{"formula": "amorphous In-Ga-Zn-O (In:Ga:Zn = 2:3:1)", "case": "In atom (with a share of the trapped electrons; neighbours O at 2.12, 2.22, 2.30 and 2.40 Å; nearest metal Ga at 2.75 Å; 1.8 Å from the defect) at an O vacancy (charge 0; the missing O was bonded to 1 In, 1 Ga and 1 Zn; nearest metals In at 1.8 Å, Ga at 2.0 Å, Zn at 2.2 Å, In at 3.3 Å and In at 3.5 Å)", "xc": "r2SCAN ΔSCF", "remark": "not checked against measurements; a learned potential made the glass; includes a lasting rearrangement of the glass", "In 3d chemical shift in binding energy, referenced to the average of all In sites in the defect-free film [eV]": 0.07}
{"formula": "hydrogenated amorphous Si network (H12Si108) in which 10% of the atoms are H", "case": "reaction Si-H + HBr → Si-Br + H2 of one molecule with one Si-H bond, one 1.49 Å site chosen for a low transition-state energy, attacked Si having nearest neighbours H (1.49 Å) and Si (2.37, 2.42, 2.48 Å), leaving H having 1 Si", "xc": "PBE0-D3(BJ) on r2SCAN+rVV10 geometries", "remark": "barely checked against measurements; a learned potential made the glass; other bonds change too; probably about 0.2 eV too low, to judge by coupled cluster on molecules; the highest of 3 saddles; a higher saddle may lie on the way; the gap nearly closes, so one determinant may be unreliable", "transition-state energy above the molecule's lowest state beside the bond [eV]": 0.42}
{"formula": "4H-SiC", "sg": "P63mc", "case": "Mg on Si's site next to Si on C's site, 4H polytype, charge -1, spin 1/2, on the quasi-cubic site of C and the quasi-cubic site of Si, about C3v symmetry, nucleus: C with 4 Si at 1.92 to 1.95 Å and 1 Mg at 2.41 Å, 4.82 Å from the atom with the most spin", "xc": "HSE", "smallest-magnitude principal component of the carbon-13 HFC tensor [MHz]": 20.5, "¹³C hyperfine principal value A_2 (intermediate in magnitude) [MHz]": 20.5, "largest-magnitude principal component of the carbon-13 HFC tensor [MHz]": 21.4, "core-polarization contribution to the ¹³C isotropic hyperfine coupling constant [MHz]": 0.46}
{"formula": "bare Ge(100) p(2×2) surface with tilted dimers", "case": "Si atom (in I2Si; bonded to 2 I, and to Ge of the surface) of reacted SiI4 (split into I2Si (on Ge) and 2 × I (on Ge)), coverage 0.78 × 10¹⁴ cm⁻²", "xc": "PBEsol ΔSCF on r2SCAN+rVV10 geometries", "remark": "not checked against measurements; other products may be lower", "XPS chemical shift of Si 2p3/2 vs. Si bonded to 4 I in SiI4(g) [eV]": -3.38}
{"formula": "gas-phase ligand exchange W((CH3)3CN)2(N(CH3)2)2 + AlH3 → WH((CH3)3CN)2(N(CH3)2) + AlH2(N(CH3)2)", "xc": "r2SCAN-D4//ωB97X-D3(BJ)", "remark": "not checked against measurements", "enthalpy of reaction at 298 K [kJ mol⁻¹]": -34.6}
{"formula": "cubic Y2O3", "sg": "Ia-3", "case": "Zr on Y's site next to interstitial O, charge -1, on the Y site with 6 O at 2.25 to 2.33 Å, atom: Zr with 7 O at 2.06 to 2.48 Å, part of the defect", "xc": "r2SCAN ΔSCF", "remark": "such values missed their lab check, which had only other elements", "Zr 3d BE shift referenced to the zirconium-on-yttrium defect with charge +1 [eV]": -0.62, "Zr 3d initial-state CLS vs. Zr_Y (q = +1) [eV]": -0.56, "final-state screening term in ΔE_B(Zr 3d) relative to Zr_Y(q = +1) [eV]": -0.06}
{"formula": "gas-phase dissociative ionization e⁻ + Ni(NMe2) → Ni + NMe2⁺ (rearranged) + 2 e⁻", "xc": "CCSD(T)//ωB97X-D3(BJ)", "remark": "not checked against measurements; spin-contaminated", "0 K thermochemical threshold energy [eV]": 8.17}
{"formula": "Si(100)-(2×1), with one H on each dimer atom", "case": "etch step (*Si)2(*SiH)SiH → the surface without it + SiH2(g) (SiH2 leaving, with its neighbour's H), 1.18 nm² cell", "xc": "r2SCAN+rVV10", "remark": "this method missed its lab check on desorption; for the first to leave a perfect terrace", "reaction energy for infinitely separated products [eV]": 6.85}
{"formula": "bare Mo(110)", "case": "N atom (in C4H12N2Ti; bonded to 2 C and Ti) of the adsorbed product of the step Ti(NMe2)3* → Ti(NMe2)2* + NMe2* (earlier: Ti(NMe2)4 dissociates at its bond to NMe2), coverage 0.89 per nm²", "xc": "r2SCAN ΔSCF on r2SCAN+rVV10 geometries", "remark": "not checked against measurements; the product may have lower forms", "initial-state part of the N 1s shift (relative to N bonded to 2 C and Ti in gaseous Ti(NMe2)4, after adding the adsorbate-free surface's work function) [eV]": 1.59}
{"formula": "amorphous In-Ga-Zn-O (In:Ga:Zn = 1:3:6)", "case": "Zn atom (bonded to 5 O at 1.93 to 2.45 Å), non-defective cell, melt-quench realization 8", "xc": "HSE06 on r2SCAN geometries", "remark": "such values missed their lab check; a learned potential made the glass", "⁶⁷Zn C_Q [MHz]": 23.0}
{"formula": "hydroxylated monoclinic HfO2(-111), with 2.3 terminal OH and 2.3 bridging OH per nm²", "case": "C atom (in C4H10Ga; bonded to 3 H and C; 2.0 Å above the adsorbate-free surface's top heavy atom) of the adsorbed product of the step O-H* + GaEt3 → O-GaEt2* + C2H6, coverage 0.76 per nm²", "xc": "HSE06 ΔSCF on r2SCAN+rVV10 geometries", "remark": "not checked against measurements; the product may have lower forms", "C 1s XPS chemical shift vs. C bonded to 3 H and one C in gaseous TEGa [eV]": -0.78}
{"formula": "gaseous NbF4(OiPr)", "case": "name: tetrafluoro(isopropoxo)niobium", "xc": "ωB97M-V//ωB97X-D3(BJ)", "Nb 4d weight in the excess-electron MO of the relaxed anion [%]": 70, "F 2p weight in the excess-electron MO of the relaxed anion [%]": 14, "O 2p weight in the excess-electron MO of the relaxed anion [%]": 4, "fraction of the relaxed anion's excess-electron orbital outside the occupied free-atom shells [%]": 10, "root-mean-square (RMS) radius of the orbital occupied by the extra electron in the geometry-optimized anion [Å]": 1.4}
{"formula": "the reaction Si2H6* → SiH3SiH2* + H* on Ni/Si-terminated NiSi(111) precovered with 1.9 (EtCp) per nm²", "case": "1.54 nm² cell", "xc": "RPBE//rev-vdW-DF2", "reverse activation energy relative to the separately adsorbed products [eV]": 1.50}
{"formula": "Ga on As's site near the interface of Al2O3 on As-terminated GaAs(001)", "case": "6.5 Å into the GaAs from interface 2, the lower As-terminated (001) face of GaAs against Al2O3, at a site bonded to 4 Ga", "xc": "HSE", "remark": "one site in one model; one charge is only metastable; not converged with the cell's size; this method missed its lab check", "defect transition level above the valence band of GaAs for charge +1 → 0, without lattice relaxation after the transition [eV]": 0.18, "Franck-Condon shift in the final state of the +1 → 0 charge transition [eV]": 0.22, "ΔQ (+1/0) [amu^½ Å]": 3.2}
{"formula": "reaction Si2H6* + Cl* → SiH3SiH2* + HCl* on Ni-terminated δ-Ni2Si(100) (axes b < a < c) precovered with 5.7 Cl per nm²", "case": "A = 1.05 nm²", "xc": "RPBE//rev-vdW-DF2", "remark": "not checked against measurements; the layer rearranges into a higher form than its reference, and a lower one may exist; it may split as it lands; an adsorbed state may be short-lived; an adsorbate has partly split", "surface reaction energy ΔE, each adsorbate in its own cell [eV]": 0.37}
{"formula": "Pt on W's site in amorphous WSi2", "case": "mean over sites", "xc": "r²SCAN", "remark": "not checked against measurements; a learned potential made the glass; sites were chosen for an easy hop of the host's atom", "solute–vacancy binding energy for an adjacent W vacancy (positive = attraction) [eV]": 0.54, "vacancy-mediated migration barrier into an adjacent W vacancy [eV]": 1.45, "activation energy of the vacancy hop relative to that of W itself (difference in barriers minus vacancy binding) [eV]": -1.44}
{"formula": "amorphous In-Ga oxide (In:Ga = 1:5)", "case": "O atom (bonded to 1 In and 2 Ga; 2.82 Å from the defect) at interstitial H (charge +1; as a hydroxyl; nearest metals Ga at 2.4 Å, Ga at 2.5 Å, Ga at 2.9 Å, In at 3.0 Å and Ga at 3.1 Å)", "xc": "r²SCAN", "remark": "not checked against measurements; a learned potential made the glass; includes a lasting rearrangement of the glass; without the cell's charged background, about 0.2 eV higher per unit of positive charge; with the core hole its sign may differ", "O 1s XPS binding energy shift (initial-state approximation) referenced to the mean of all O sites in the defect-free film [eV]": -0.22, "O 1s binding energy shift in the initial-state approximation, relative to the same atom without the defect [eV]": 0.05}
{"formula": "GeSi3", "sg": "P-4m2, no. 115", "case": "substitutional Ce impurity at the Si site, ordered alloy, Wyckoff position 2g with 2 Si and 2 Ge neighbors at an average distance of 2.38 Å", "xc": "DD-RSH-CAM", "remark": "a charge may not be stable; unreliable, as a larger cell changes the relaxation energy greatly; this method missed its lab check on levels", "Franck-Condon shift d_FC for capture of an electron by a center of charge +1 [eV]": 0.17, "mean phonon energy E_ph for capture of an electron by the +1 charge state [meV]": 17}
{"formula": "non-crystalline SiO2 carrying 4.1 Si-CH3 terminations per nm² of surface", "case": "F atom (bonded to Si of the surface) of adsorbed atomic F, coverage 0.69 × 10¹⁴ cm⁻²", "xc": "r2SCAN+rVV10", "remark": "one small patch, and a learned potential made the glass; at best metastable, as a reacted form is lower", "fluorine–silicon bond distance to the surface [Å]": 1.60, "height relative to the topmost heavy atom of the surface before adsorption [Å]": -2.3}
{"formula": "cubic GaAs", "case": "substitutional Ir impurity at the Ga site, q = +1, S = 1/2, n_def = 1 × 10²⁰ cm⁻³, no scattering by free electrons or holes", "xc": "r2SCAN + T-matrix and Boltzmann transport", "remark": "this method missed its lab check on dopants that give free carriers; the defect's scattering is probably a little low; leaves out scattering by the defect's spin or reorientation; rough, as its electronic state depends on the k-points", "κ_L (300 K, defect IFC perturbation only) [W m-1 K-1]": 18.5}
{"formula": "amorphous In-Ga-Zn-O (In:Ga:Zn = 2:1:2)", "case": "Zn atom (neighbours O at 1.97, 1.98, 2.09 and 2.39 Å; H at 1.70 Å; nearest metal In at 3.07 Å; 1.7 Å from the defect) at interstitial H (charge -1; as H on metal; nearest metals Zn at 1.7 Å, Zn at 1.8 Å, In at 3.0 Å, Ga at 3.0 Å and In at 3.2 Å)", "xc": "r²SCAN", "remark": "such values missed their lab check; a learned potential made the glass; usually not the lowest form at this charge", "⁶⁷Zn C_Q [MHz]": 25.5, "electric-field-gradient (EFG) asymmetry η": 0.66}
{"formula": "TiN(111) slab with a full monolayer of NH at the lattice sites of the next N layer", "case": "band of the symmetric Mo-O stretch of O bonded to Mo (one mode per cell) at the reacting site after the step N-H* + MoO2Cl2 → N-MoO2Cl* + HCl, simulation cell of 0.9 nm²", "xc": "r2SCAN+rVV10", "remark": "such values missed their lab check in r2SCAN+rVV10; an idealized termination; the product may have lower forms", "harm. freq. [1/cm]": 960, "vibrational wavenumber in the harmonic approximation with hydrogen exchanged for deuterium [1/cm]": 959}
{"formula": "beta-Si3N4", "case": "substitutional vanadium impurity at the Si site, charge -2, spin 3/2, about Cs symmetry, nucleus: Si with 4 N at 1.64 to 1.75 Å, 3.14 Å from the atom with the most spin", "xc": "HSE", "net unpaired spin inside the atomic Voronoi polyhedron [electrons]": 0.018, "s-orbital spin population in the atom's PAW sphere [electrons]": 0.002, "atomic p spin population ρ_p (PAW sphere) [electrons]": 0.006, "integrated d spin density inside the atomic PAW sphere [electrons]": 0.004}
{"formula": "amorphous InGaZnO4", "case": "O atom (bonded to 2 In and 2 Zn; 3.32 Å from the defect) at interstitial H (charge +1; as a hydroxyl; nearest metals In at 2.5 Å, Zn at 2.5 Å, Zn at 2.5 Å, Ga at 2.8 Å and Zn at 3.1 Å)", "xc": "LAK on r2SCAN geometries", "remark": "such values missed their lab check; a learned potential made the glass", "¹⁷O quadrupole coupling constant (C_Q) [MHz]": 0.82}